Computed values

[HSE06 ΔSCF on r2SCAN+rVV10 geometries] amorphous SiO2 with 4.1 OH per nm², N atom (in C12H33HfN4; bonded to H, 2 C and Hf; donating an H bond to O) of reacted Hf(NEtMe)4 (turned into C12H33HfN4 (with H from the slab, on O)), coverage 0.69 per nm² (remark: not checked against measurements; one small patch, and a learned potential made the glass; the surface is metastable, as it has a lower form; other products may be lower): N 1s BE shift with respect to N attached to 2 C and one Hf in gas-phase tetrakis(ethylmethylamino)hafnium = 1.94 eV